Ni3Pd3C2 (C2) | PET-OMat-S (machine-learned potential) | bulk modulus K 174 GPa
As3PTe6 (Cm) | r2SCAN+D3(BJ) | bulk modulus K 29 GPa